## Ca3Sr3As4P2 [P-62m, #189], neutral phosphorus monovacancy, 36-atom supercell
rSCAN results
net spin magnetization integrated over the cell: 0.999 Bohr magnetons
largest single-site spin moment (m_max): 0.049 Bohr magnetons

## ZnIn2VO6 [P1], Se substituting for O (site 3 of 6), 1 in 18
r2SCAN results
net spin magnetization integrated over the cell: 3 Bohr magnetons
largest single-site spin moment (m_max): 0.821 Bohr magnetons

## MgKCl3 [P4/mbm, #127], tellurium atom occupying a chlorine lattice site (4-fold site), 1 out of 24
r2SCAN results
net spin magnetization integrated over the cell: 1 Bohr magnetons
largest single-site spin moment (m_max): 0.529 Bohr magnetons

## Ga6AlP5As2 [Cm], neutral As vacancy (site 2 of 2), 42-atom cell
r2SCAN+D3(BJ)-ATM results
net spin magnetization integrated over the cell: 1 Bohr magnetons
largest single-site spin moment (m_max): 0.180 Bohr magnetons

## Mg2Ba4AsO5 [C2, #5], close dopant pair
r2SCAN results
remark: doubtful
net spin magnetization integrated over the cell: 0.500 Bohr magnetons
largest single-site spin moment (m_max): 0.155 Bohr magnetons
binding energy Eb of the defect pair (negative for attraction): -3.571 eV

## SnSb2Te4 [R-3m, #166], molybdenum atom occupying a tin lattice site, 1 out of 4
r2SCAN results
remark: doubtful: the moment doesn't fit the electron count, so bands are partly filled on this k-mesh
net spin magnetization integrated over the cell: 3.481 Bohr magnetons
largest single-site spin moment (m_max): 2.449 Bohr magnetons

## BaSi4O9 [P-6c2], Mn substituting for Si (6-fold site), 1 in 8
r2SCAN+rVV10 results
net spin magnetization integrated over the cell: 3 Bohr magnetons
largest single-site spin moment (m_max): 2.608 Bohr magnetons

## FeMn3Y2Si4 [P-4m2, #115], cobalt atom occupying an iron lattice site, 1 out of 4
N12 results
remark: doubtful
net spin magnetization integrated over the cell: 25.56 Bohr magnetons

## NiCo3BaO8 [R-3m, #166], iridium atom occupying a nickel lattice site, 1 out of 4
vdW-DF-C09 results
net spin magnetization integrated over the cell: 4.998 Bohr magnetons
largest single-site spin moment (m_max): 0.567 Bohr magnetons

## wolframite-type NiMoO4 [P2/c], Cu substituting for Ni, 1 in 4
r2SCAN results
remark: not the ground state
net spin magnetization integrated over the cell: 7 Bohr magnetons
largest single-site spin moment (m_max): 1.649 Bohr magnetons

## MgH4O2I2 [C2/m, #12], tellurium atom occupying an iodine lattice site, 1 out of 6
BEEF-vdW results
net spin magnetization integrated over the cell: 1 Bohr magnetons
largest single-site spin moment (m_max): 0.385 Bohr magnetons

## UO3 [P212121], P substituting for O (site 1 of 3), 1 in 24
PBEsol results
net spin magnetization integrated over the cell: 1 Bohr magnetons
largest single-site spin moment (m_max): 0.165 Bohr magnetons